Be2SnSiAs4 (No. 7) | DFT-HSE06 | computed minimum direct energy gap: 1.43 eV | computed band gap in the presence of spin-orbit coupling: 0.95 eV